First-principles data

Within DD-RSH-CAM, Ga on Si's site in zinc-blende GeSi in F-43m (remark: this method missed its lab check) is found to have a maximum stable charge state, q_max of 0.00 e and a q_min (lowest stable charge state) of -1 e.